Computed values

Compound	Symmetry	Case	Functional	Remark	Result	expt.
C5H10N2Se2	C2/c	cell parameters taken from C5H10N2S2	rVV10	-	computed VBM–CBM gap 2.28 eV	-
TiSnPt2S8	P2/m	-	rVV10	-	formation energy per atom -0.69 eV per atom	-
Nb2Rh2InSb	I-42d	-	HSE06	-	a-axis lattice constant 6.129 Å; c lattice constant 12.28 Å; mass density 9.043 g cm⁻³; mean NN distance 2.640 Å	-
Hg4Se2STe	I-42m	-	PET-OMat-S (machine-learned potential)	-	lowest zone-center optical phonon frequency (negative if imaginary) 19.13 cm⁻¹	-
CaTiPb2O6	P4mm	-	r2SCAN	-	conduction-band effective mass 0.38 mₑ	-
Nb2MnFeIr2Al2	P-4m2	biaxial ε_∥ = +0.75%, (001) plane	PBEsol	-	atomic volume 14.0 Å³ per atom	-
Bi2Te3	P-3m1	(0001) biaxial strain, ε_∥ = +2%, ε_⊥ = 0	mBEEF	-	conduction-band effective mass 0.13 mₑ	unstrained Bi2Te3 (tetradymite, R-3m): electron mass 0.58 m_e (density-of-states)
MgHg3Se2Te2	Cmm2	cell parameters taken from MgCd3Se2Te2	r²SCAN0	-	optical absorption threshold at 10 per micron 2.110 eV; reflectance (589 nm) 28.54 %; n(589 nm) 3.221; n(193 nm) 2.194; imaginary refractive index (193 nm) 1.426	-
DyCuNiGe2	I-4m2	-4.5% strain applied along the [100] axis	PBEsol+DMFT	4f levels left out	computed VBM–CBM gap 0.00 eV	-
Pb2SeS	P4/mmm	+3% shear strain between [001] and [110]	PBEsol	-	energy relative to the unstrained structure 1.310 meV/atom; shear stress 0.546 GPa	-
Mn2FeAl3	P4/mmm	-	PBEsol+DMFT	-	highest long-lived on-site d-electron moment in the paramagnetic (PM) phase 2.122 Bohr magnetons; maximum equal-time d-shell moment 2.664 Bohr magnetons	-
Nb3CoNi2Si3	P3m1	biaxial ε_∥ = +1%, (0001) plane	v2-sregTM	doubtful: the average over energy may be far from the value at the Fermi level itself, and can even change the other way	N(E) within ~0.2 eV of E_F 0.514 states/eV per atom	-
CS2	Pbcn	-	rev-vdW-DF2	-	atomic volume 25.7 Å³ per atom	-
TaMo3Se8	P-6m2	-1.6% biaxial strain in the (0001) plane	GFN1-xTB (tight binding)	doubtful: it relaxed to a cell whose proportions differ from the given one's by over 8%	computed VBM–CBM gap 0.00 eV	-
pyrite-type SiN2	-	(001) biaxial strain, ε_∥ = +2.4%, ε_⊥ = 0	PBEsol	-	energy relative to the unstrained structure 21.14 meV/atom; average in-plane normal stress (+ tensile, − compressive) 18.39 GPa	-
Mg4MnCd3S4Te4	Cm	-	PBEsol	-	magnetic moment 0.31 Bohr magnetons per atom	-
CsRbMnCl4Br2	I-4m2	on the lattice of CsKMnCl4Br2	PBEsol	-	magnetic moment 0.33 Bohr magnetons per atom	-
α-quartz GeO2	P3121	+0.75% strain applied along the [1-100] axis	HSE06	-	computed VBM–CBM gap 5.52 eV	unstrained GeO2 (hexagonal, quartz type, P3121): band gap 6.6 eV
C8H9ClN2O3	P-1	-	r²SCAN+D4	doubtful	conduction-band effective mass 5.05 mₑ	-
CsNaTlPO4	I-4	-	HLE17	-	conduction-band effective mass 2.37 mₑ	-
KLiZnTe2	I-4m2	-	HSE06	doubtful: it includes the strain energy of another functional's geometry	formation energy per atom -0.98 eV per atom	-
body-centered tetragonal NbO2	I41/a	biaxial ε_∥ = -1%, (001) plane	HSE06	without LO-TO splitting	maximum zone-center phonon frequency (no LO-TO splitting) 844 cm⁻¹	-
AgCuAlInSe4	I-4	-	HSE03	-	computed VBM–CBM gap 0.92 eV	-
Ba2SrZr2PbO9	P-3m1	-	HSE06	-	conduction-band effective mass 0.67 mₑ	-